DFT results

* TaSi<sub>2</sub> [#180], vacancy-mediated migration of Sc, on the Ta sublattice, in a pair with one Ta vacancy: DFT-r2SCAN Bader charge of Sc in the lowest-energy configuration 1.39 e, μ(Sc) in the lowest-energy state 0 μ_B, relaxation volume Ω<sub>rel</sub> of the lowest-energy state -0.2 Å^3, nearest scandium-silicon separation in the lowest-energy state 2.62 Å, nearest scandium-tantalum separation in the lowest-energy state 3.21 Å
* wurtzite AlN [P63mc], O on N's site next to Sc on Al's site, charge +1, atom: Sc with 3 N at 2.02 to 2.06 Å and 1 O at 2.10 Å, part of the defect: DFT-r2SCAN ground-state partial charge on scandium from Bader analysis 1.87 e
* HfN [#225], vacancy-mediated migration of Sc, on the Hf sublattice, in a pair with one Hf vacancy: DFT-r2SCAN Bader charge of Sc in the lowest-energy configuration 1.73 e, μ(Sc) in the lowest-energy state 0 μ_B, relaxation volume Ω<sub>rel</sub> of the lowest-energy state -3.5 Å^3, nearest scandium-nitrogen separation in the lowest-energy state 2.26 Å
* ordered Hf<sub>0.5</sub>Zr<sub>0.5</sub>O<sub>2</sub> [#7], F–Sc defect pair (F<sub>O</sub>–Sc<sub>Hf</sub>), polar orthorhombic phase, Hf and Zr in alternate (001) planes, charge -2, on the O site with 2 Zr at 2.04 to 2.16 Å and 1 Hf at 2.13 Å, atom: Sc with 6 O at 2.06 to 2.25 Å and 1 F at 2.27 Å, part of the defect: DFT-r2SCAN ground-state partial charge on scandium from Bader analysis 2.12 e
* AlIr [#221], substitutional Sc impurity at the Ir site (Sc<sub>Ir</sub>): DFT-r2SCAN q<sub>Bader</sub>(Sc) 1.41 e, local magnetic moment on Sc 0 μ_B, relaxation volume ΔV<sub>rel</sub> 8.4 Å^3, shortest Sc-Al interatomic distance 2.70 Å, shortest Sc-Ir interatomic distance 2.94 Å
* Ti3SiC2 [P63/mmc], Sc on Si's site: DFT-r2SCAN q<sub>Bader</sub>(Sc) 0.88 e, local magnetic moment on Sc 0.31 μ_B, relaxation volume ΔV<sub>rel</sub> 7.8 Å^3, shortest Sc-Ti interatomic distance 2.79 Å, shortest Sc-Si interatomic distance 2.96 Å